DFT results

r2SCAN+rVV10 predicts that AgBiP<sub>2</sub>S<sub>6</sub> (01-1) (P-1, #2) (S-terminated, with S and 2 S beneath) has an azimuthally averaged tensile surface stress of 0.0 N/m.
DFT (r2SCAN) gives YIrIn<sub>5</sub> (112) (P4/mmm, #123) (terminated by 2 In, with YIrIn beneath) an azimuthally averaged tensile surface stress of 2.2 N/m.
DFT (r2SCAN) gives Y<sub>3</sub>RhSi<sub>2</sub> (101) (Pnma, #62) (Y-terminated, with Y and YSi<sub>2</sub> beneath) an azimuthally averaged tensile surface stress of 0.0 N/m.
DFT (r2SCAN) gives BaLa<sub>2</sub>ZnS<sub>5</sub> (101) (I4/mcm, #140) (terminated by half a layer of S, with S and La beneath) an azimuthally averaged tensile surface stress of 0.1 N/m.
DFT (r2SCAN) gives Ba<sub>5</sub>In<sub>2</sub>Bi (001) (I4/mcm, #140) (terminated by half a layer of Bi, with 2 Ba beneath) an azimuthally averaged tensile surface stress of -0.2 N/m.
DFT (r2SCAN) gives Ca<sub>2</sub>FePtO<sub>6</sub> (010) (P2<sub>1</sub>/c, #14) (terminated by 2 O, with Ca beneath) an azimuthally averaged tensile surface stress of 0.1 N/m.
DFT (r2SCAN) predicts that ScNiAl<sub>2</sub> (010) (Cmcm, #63) (Sc-terminated, with 2 Al beneath) has an azimuthally averaged tensile surface stress of 0.1 N/m.
DFT (r2SCAN) gives B2 SmZn (110) (SmZn-terminated, with SmZn beneath) an azimuthally averaged tensile surface stress of 1.1 N/m.